Computed values

crystal & case & functional & remark & result \\
\hline
NH2/NH-terminated amorphous Si3N4 (4.3 NH2/nm², 4.3 NH/nm²) & reaction SiH2I2 → SiH2I* + I*, A = 1.16 nm², P = 10 Pa & transition-state theory on ωB97M-V//r2SCAN+rVV10 & r2SCAN+rVV10 missed its lab check on sticking probabilities; its edge-sharing tetrahedra may be unusually reactive; one patch of a glass that a learned potential made; the adsorbed molecule has a nearly broken bond; the product can fall back, so it assumes a further step that takes 1 s; the slab has a lower form; with estimated vibrations & log10 of the net turnover frequency in s⁻¹ at 150 °C, neglecting competing reactions -3.4; log10 of the net turnover frequency in s⁻¹ at 250 °C, neglecting competing reactions -5.7; log10 of the net turnover frequency in s⁻¹ at 350 °C, neglecting competing reactions -7.2; log10 of the net turnover frequency in s⁻¹ at 450 °C, neglecting competing reactions -8.3 \\
OH-terminated amorphous SiO2 (4.1 OH nm⁻²) & reaction O-H* + Ru(EtCp)2 → O-Ru(EtCp)* + EtCpH (Ru(EtCp)2 = bis(ethylcyclopentadienyl)ruthenium) at a full inhibitor layer of butyltrihydroxysilane (bound by Si(nBu)(OH)3 + H* → SiC4H11O2* + H2O; 2.8 per nm²), less one molecule per cell,, A = 1.45 nm², P = 10 Pa & transition-state theory on optB88-vdW//r2SCAN+rVV10 & not checked against measurements; an unconfirmed saddle; one patch of a glass that a learned potential made; the separated products may be too high; the slab has a lower form; with estimated vibrations & log10 of the net turnover frequency in s⁻¹ at 150 °C, neglecting competing reactions -13.2; log10 of the net turnover frequency in s⁻¹ at 250 °C, neglecting competing reactions -10.3; log10 of the net turnover frequency in s⁻¹ at 350 °C, neglecting competing reactions -9.1 \\
OH-terminated amorphous Al2O3 (7.2 OH nm⁻²) & reaction O-[C3H9Si]* + MoOF4 → O-MoOF3* + [C3H9Si]F at a full inhibitor layer of (dimethylamino)trimethylsilane (bound by SiMe3(NMe2) + H* → SiC3H9* + C2H7N; 2.7 per nm²), less one molecule per cell,, A = 1.11 nm², P = 10 Pa & transition-state theory on optB88-vdW//r2SCAN+rVV10 & not checked against measurements; an unconfirmed saddle; one patch of a glass that a learned potential made; the slab has a lower form; with estimated vibrations & log10 of the net turnover frequency in s⁻¹ at 250 °C, neglecting competing reactions 2.3; log10 of the net turnover frequency in s⁻¹ at 400 °C, neglecting competing reactions 2.0; log10 of the net turnover frequency in s⁻¹ at 550 °C, neglecting competing reactions 1.5 \\
clean (110) facet of W & reaction [C5H7O2]* + HfCp(NMe2)3 → NMe2* + [C5H7O2]Hf(C5H5)(NMe2)2* (HfCp(NMe2)3 = (cyclopentadienyl)tris(dimethylamido)hafnium) at a full inhibitor layer of acetylacetone (enol) (bound by Hacac → C5H7O2* + ½ H2; 2.7 per nm²), A = 1.48 nm², P = 10 Pa & transition-state theory on rev-vdW-DF2//r2SCAN+rVV10 & not checked against measurements; from a constrained structure, not a true saddle; the final products' energy is unknown; with estimated vibrations & log10 of the net turnover frequency in s⁻¹ at 150 °C, neglecting competing reactions -54.8; log10 of the net turnover frequency in s⁻¹ at 250 °C, neglecting competing reactions -45.7; log10 of the net turnover frequency in s⁻¹ at 350 °C, neglecting competing reactions -39.5 \\
OH-terminated amorphous HfO2 (6.7 OH nm⁻²) & reaction Hf(NMe2)4 → HfC8H24N4(H)* (in which the surface's O-H bond parts, with what it took from the surface in brackets; Hf(NMe2)4 = tetrakis(dimethylamido)hafnium) at a full inhibitor layer of butylphosphonic acid (bound by BuPO3H2 + OH* → PC4H10O3* + H2O; 3.3 per nm²), A = 1.19 nm², P = 10 Pa & transition-state theory on r2SCAN+rVV10 & not checked against measurements; a product has no bond to the surface, and might desorb; an unconfirmed saddle; one patch of a glass that a learned potential made; the product can fall back, so it assumes a further step that takes 1 s; with estimated vibrations & log10 of the net turnover frequency in s⁻¹ at 150 °C, neglecting competing reactions -24.8; log10 of the net turnover frequency in s⁻¹ at 250 °C, neglecting competing reactions -24.0; log10 of the net turnover frequency in s⁻¹ at 350 °C, neglecting competing reactions -23.5 \\
bare TiN(100) & reaction InMe3 → C3H8In* + H* (by C-H scission, on the surface's metal atoms; InMe3 = trimethylindium), 1.16 nm² cell, gas at 10 Pa & transition-state theory on rev-vdW-DF2//r2SCAN+rVV10 & this method missed its lab check on sticking probabilities; assumes that the H is carried off; with estimated vibrations & log10 of the net turnover frequency in s⁻¹ at 150 °C, neglecting competing reactions -9.0; log10 of the net turnover frequency in s⁻¹ at 250 °C, neglecting competing reactions -7.6; log10 of the net turnover frequency in s⁻¹ at 350 °C, neglecting competing reactions -6.6; log10 of the net turnover frequency in s⁻¹ at 450 °C, neglecting competing reactions -5.9 \\
amorphous WO3 surface bearing 4.1 OH groups per square nanometer, a model of the native oxide on W metal & reaction MoOF4 → MoOF3* + F*, A = 1.46 nm², P = 10 Pa & transition-state theory on r2SCAN+rVV10 & this method missed its lab check on sticking probabilities; one patch of a glass that a learned potential made; other bonds change too; the product can fall back, so it assumes a further step that takes 1 s; with estimated vibrations & log10 of the net turnover frequency in s⁻¹ at 150 °C, neglecting competing reactions -3.4; log10 of the net turnover frequency in s⁻¹ at 250 °C, neglecting competing reactions -5.2; log10 of the net turnover frequency in s⁻¹ at 350 °C, neglecting competing reactions -6.5; log10 of the net turnover frequency in s⁻¹ at 450 °C, neglecting competing reactions -7.4 \\
amorphous MoO3 surface bearing 4.1 OH groups per square nanometer, a model of the native oxide on Mo metal & reaction O-H* + MoO2Cl2 → O-MoO2Cl* + HCl at a full inhibitor layer of (dimethylamino)trimethylsilane (bound by SiMe3(NMe2) + H* → SiC3H9* + C2H7N; 2.7 per nm²), A = 1.46 nm², P = 10 Pa & transition-state theory on rev-vdW-DF2//r2SCAN+rVV10 & not checked against measurements; a surface atom is drawn up, over an unknown barrier; from a constrained structure, not a true saddle; one patch of a glass that a learned potential made; the products lie above the transition state; with estimated vibrations & log10 of the net turnover frequency in s⁻¹ at 250 °C, neglecting competing reactions -1.0; log10 of the net turnover frequency in s⁻¹ at 400 °C, neglecting competing reactions -1.0; log10 of the net turnover frequency in s⁻¹ at 550 °C, neglecting competing reactions -1.0 \\
clean (110) facet of Mo & reaction [C4H9S]* + MoOF4 → F* + [C4H9S]MoOF3* at a full inhibitor layer of butanethiol (bound by BuSH → C4H9S* + ½ H2; 5.9 per nm²), A = 1.54 nm², P = 10 Pa & transition-state theory on r2SCAN+rVV10 & not checked against measurements; from a constrained structure, not a true saddle; the adsorbed precursor is ionized, so this holds only at about one per cell; the product can fall back, so it assumes a further step that takes 1 s; the top may be a constrained point on the way into the layer; with estimated vibrations & log10 of the net turnover frequency in s⁻¹ at 250 °C, neglecting competing reactions -5.5; log10 of the net turnover frequency in s⁻¹ at 400 °C, neglecting competing reactions -7.2; log10 of the net turnover frequency in s⁻¹ at 550 °C, neglecting competing reactions -8.3 \\
clean (0001) facet of Ru & reaction C4H9S* → C4H9* + S* at a full inhibitor layer of butanethiol (bound by BuSH → C4H9S* + ½ H2; 5.7 per nm²), cell footprint 1.57 nm² & transition-state theory on r2SCAN+rVV10 & this method missed its lab check on layers' densities and losses; the loss may only thin the layer; the product can fall back, so it assumes a further step that takes 1 s; the products may lie far above their lowest places & log10 of the net turnover frequency in s⁻¹ at 150 °C, neglecting competing reactions -3.6; log10 of the net turnover frequency in s⁻¹ at 250 °C, neglecting competing reactions -2.9; log10 of the net turnover frequency in s⁻¹ at 350 °C, neglecting competing reactions -2.4; log10 of the net turnover frequency in s⁻¹ at 450 °C, neglecting competing reactions -2.1 \\
Si(100)-(2×1) with H-Si-Si-H surface dimers (one H per dimer atom) & reaction HfCp2Cl2 → Hf(C5H5)2Cl* + Cl* (opening one of the surface's Si-Si bonds; HfCp2Cl2 = dichlorobis(cyclopentadienyl)hafnium), A = 1.18 nm², P = 10 Pa & transition-state theory on r2SCAN+rVV10 & this method missed its lab check on sticking probabilities; a lower path may exist; the product can fall back, so it assumes a further step that takes 1 s; the saddle may be that of another motion; with estimated vibrations & log10 of the net turnover frequency in s⁻¹ at 150 °C, neglecting competing reactions -22.6; log10 of the net turnover frequency in s⁻¹ at 250 °C, neglecting competing reactions -18.6; log10 of the net turnover frequency in s⁻¹ at 350 °C, neglecting competing reactions -16.8; log10 of the net turnover frequency in s⁻¹ at 450 °C, neglecting competing reactions -16.5 \\
clean (111) facet of Cu & reaction Hf(OtBu)4 → Hf(OtBu)3* + OtBu* (Hf(OtBu)4 = tetrakis(tert-butoxo)hafnium) at a full inhibitor layer of ethanol (bound by EtOH → C2H5O* + ½ H2; 4.7 per nm²), A = 1.48 nm², P = 10 Pa & transition-state theory on rev-vdW-DF2//r2SCAN+rVV10 & not checked against measurements; the inhibitors move aside, over an unknown barrier; the product can fall back, so it assumes a further step that takes 1 s; with estimated vibrations & log10 of the net turnover frequency in s⁻¹ at 150 °C, neglecting competing reactions -44.7; log10 of the net turnover frequency in s⁻¹ at 250 °C, neglecting competing reactions -39.2; log10 of the net turnover frequency in s⁻¹ at 350 °C, neglecting competing reactions -35.4 \\
AlN(0001), with NH2 on three in four of the top Al atoms and NH3 on the rest & reaction N-H* + Mo(NMe2)4 → N-Mo(NMe2)3* + HNMe2 (Mo(NMe2)4 = tetrakis(dimethylamido)molybdenum), 1.00 nm² cell, gas at 10 Pa & transition-state theory on optB88-vdW//r2SCAN+rVV10 & r2SCAN+rVV10 missed its lab check on sticking probabilities; a lower path may exist; a structure isn't fully relaxed; crowded by its periodic images; its electronic state is in doubt; the polar slab has an unscreened field & log10 of the net turnover frequency in s⁻¹ at 150 °C, neglecting competing reactions -14.4; log10 of the net turnover frequency in s⁻¹ at 250 °C, neglecting competing reactions -12.5; log10 of the net turnover frequency in s⁻¹ at 350 °C, neglecting competing reactions -11.2; log10 of the net turnover frequency in s⁻¹ at 450 °C, neglecting competing reactions -10.3 \\